With r2SCAN on HSE06 geometries, we obtain for Ge on Al's site next to Si on Al's site in α-Al2O3 (space group R-3c) (charge -1, spin 1/2, about C3 symmetry, nucleus: Al with 6 O at 1.87 to 2.07 Å, 2.87 Å from the atom with the most spin) (remark: this charge is never the stable one; the isotropic part lacks core polarization) a ²⁷Al isotropic hyperfine coupling constant of 42.2 MHz and a b(²⁷Al) = (A$_∥$ − A$_{iso}$)/2 of 5.64 MHz.